Simulation summary

Task: estimate the GGA-PBEsol result for monoclinic MgCdZnTe3 (Cm).
Answer: E_f -0.53 eV per atom

Task: estimate the r2SCAN+D4 result for tetragonal BeZn4Te5 (I-4m2) (remark: doubtful: it includes the strain energy of another functional's geometry).
Answer: E_f -0.52 eV per atom

Q: What does GGA-PBEsol give for monoclinic Mg3HfZr5N3 (Cm)?
A: The E_f is -0.97 eV per atom.

Task: estimate the GGA-PBEsol result for hexagonal Sc3PtGa5 (P-62m).
Answer: E_f -0.84 eV per atom